Computed values

Q: What does r2SCAN+rVV10 on r2SCAN geometries give for interstitial W in amorphous Ta<sub>3</sub>N<sub>5</sub> (charge state +3, E<sub>F</sub> at midgap, averaged over the lowest-energy site of each cell) (remark: not checked against measurements; a learned potential made the glass; charge or spin leaves the guest in some cells; the glass settled further in some cells; an electronic state is unsure)?
A: The dissolution energy relative to bulk W is -3.17 eV and the E<sub>sol</sub> (ref. free W atom) is -11.53 eV.

Q: What does r2SCAN+rVV10 on r2SCAN geometries give for an extra Rh atom in amorphous ZnSnO3 (charge -1, Fermi level at mid-gap, mean over cells' lowest sites) (remark: not checked against measurements; a learned potential made the glass; charge or spin leaves the guest in some cells)?
A: The dissolution energy relative to bulk Rh is 2.44 eV and the E<sub>sol</sub> (ref. free Rh atom) is -3.35 eV.